compound  symmetry  case  theory  tensile surface stress averaged over directions [N/m]
ErFe₂Si₂(001)  No. 139  top layer a half-occupied layer of Er, then Si  r2SCAN  1.8
CsCdAuS₂(111)  No. 67  top layer a half-occupied layer of Cs, then a half-occupied layer of Au, a half-occupied layer of Cs and Cd  r2SCAN+rVV10  0.2
UOSe(001)  No. 129  top layer Se, then U  r2SCAN  3.1
Y2Pt2In  P4/mbm  (201) surface, ending in Pt over Y  r2SCAN  1.0
Mn3Si  Pmmn  (001) surface, ending in Mn over Si  r2SCAN  0.9
Cr3B2  P4/mbm  (100) surface, ending in half a plane of Cr over B  r2SCAN  2.2
Rh2P  Fm-3m  (111) surface, ending in Rh over P  r2SCAN  3.1
ZrCo₂Si₂(001)  No. 139  top layer a half-occupied layer of Zr, then Si  r2SCAN  0.9
Mg₂ZnIn(100)  No. 123  top layer a half-occupied layer of Mg, then ZnIn  r2SCAN  1.0
Dy₅S₇(101)  No. 12  top layer S, then S, S and Dy  r2SCAN  1.1
AgPtTeO₆(112)  No. 15  top layer 2 O, then 2 O and PtTe  r2SCAN  1.2
CeOs₂B₂(010)  No. 70  top layer B, then CeOs₂  r2SCAN  2.9
FeSi-type PdGa(100)  -  top layer PdGa, then PdGa  r2SCAN  1.2
Bi₂Ru₂O₇ pyrochlore(100)  -  top layer a half-occupied layer of Bi₂Ru₂, then O  r2SCAN  -2.4
Ag₃SeF₈(001)  No. 21  top layer a half-occupied layer of AgF₂, then Ag  r2SCAN  0.2
TmCo4B  P6/mmm  (10-11) surface, ending in half a plane of Tm over Co  r2SCAN  0.9